DFT results

- MgZnSeTe (Pmm2, No. 25): PET-OMat-S (machine-learned potential) heat of formation -0.8 eV/atom
- In3AlP2As2 (R3m, No. 160): PBE+D3 (remark: doubtful: it includes the strain energy of another functional's geometry) heat of formation -0.3 eV/atom
- TiTaNbC3 (P-3m1), P-3m1 order with 33% unlike pairs: PBE heat of formation -0.8 eV/atom
- RuIrGeSi (P4mm, No. 99): revTPSS (remark: doubtful: it includes the strain energy of another functional's geometry) heat of formation -0.4 eV/atom
- Li2ScAlO4 (P-3m1, No. 164): revPBE heat of formation -2.5 eV/atom
- SnBeS2 (P4mm, No. 99): rev-vdW-DF2 heat of formation -0.4 eV/atom
- Cs2PbS3 (Cmcm, No. 63): PBE (remark: doubtful: it includes the strain energy of another functional's geometry) heat of formation -0.9 eV/atom
- HfSnSe4, freestanding sheet: PBEsol heat of formation -0.8 eV/atom
- InGa3AlSb5 (Imm2, No. 44): PBE+D3(BJ) (remark: doubtful: it includes the strain energy of another functional's geometry) heat of formation -0.1 eV/atom
- In4TeSe2S (P3m1, No. 156): SevenNet-l3i5+D3(BJ) (machine-learned potential) heat of formation -0.4 eV/atom
- HfSn3S8 (I-42m, No. 121): PBEsol heat of formation -0.6 eV/atom
- ScNbGe2F6 (Amm2, No. 38): r2SCAN+rVV10 heat of formation -2.4 eV/atom
- WMoTe4 (P-6m2, No. 187): rev-vdW-DF2 heat of formation -0.2 eV/atom
- Lu2Pd2Pb (P4/mbm): r2SCAN heat of formation -0.9 eV/atom
- InB3P4 (Amm2, No. 38): rVV10 heat of formation 0.4 eV/atom
- MgSnO3 (magnesium metastannate) (R32, No. 155): LDA (remark: doubtful: it includes the strain energy of another functional's geometry) heat of formation -2.5 eV/atom
- In2GaSe3 (C2/m, No. 12): r2SCAN (remark: doubtful: it includes the strain energy of another functional's geometry) heat of formation -0.6 eV/atom
- Ga5P2As3 (Imm2): r2SCAN heat of formation -0.5 eV/atom
- GdPd3P (P4/nmm, No. 129): PBE+U heat of formation -0.9 eV/atom
- TiMoAl6 (Cmmm, No. 65): PBEsol+SOC (remark: doubtful: it includes the strain energy of another functional's geometry) heat of formation -0.4 eV/atom
- SnSi5 (P3m1, No. 156): RPBE heat of formation 0.1 eV/atom
- Pb3ZrHf2O9 (Cmm2, No. 35): PBE+rVV10L (remark: doubtful: it includes the strain energy of another functional's geometry) heat of formation -2.6 eV/atom
- Lu2ScAlO6 (R3, No. 146): PBE (remark: doubtful: it includes the strain energy of another functional's geometry) heat of formation -3.3 eV/atom
- Ba2LaTaO6 (C2/m, No. 12): SevenNet-l3i5+D3(BJ) (machine-learned potential) heat of formation -3.2 eV/atom
- HfPdS4 (P2/m, No. 10): rVV10 heat of formation -0.9 eV/atom
- CaPbZr2O6 (I-42m): r2SCAN heat of formation -3.1 eV/atom
- TiHf2TaO8 (Pmmm, No. 47): r2SCAN (remark: doubtful: it includes the strain energy of another functional's geometry) heat of formation -3.5 eV/atom
- InGa3Sb4 (Pm, No. 6): PBEsol (remark: doubtful: it includes the strain energy of another functional's geometry) heat of formation -0.1 eV/atom
- CuGaSe2 (CGSe) (P4/mmm, No. 123): PBE heat of formation -0.2 eV/atom [lab value: CuGaSe2 (I-42d): formation enthalpy = -316.6 kJ/mol]
- ScInY2O6 (R3, No. 146): SevenNet-l3i5+D3(BJ) (machine-learned potential) heat of formation -3.1 eV/atom
- YScInN3 (P3m1, No. 156): PBEsol heat of formation -1.2 eV/atom
- Hf2WC3 (I4/mmm): r2SCAN+SOC heat of formation -0.7 eV/atom